SOGGA gives Mo2 S5 Te3 Zr2 (space group P3m1, #156) (remark: doubtful: it includes the strain energy of another functional's geometry) a formation energy of -0.9 eV per atom.
PBEsol predicts that Sn3Si6C (space group Imm2) has a formation energy of 0.4 eV per atom.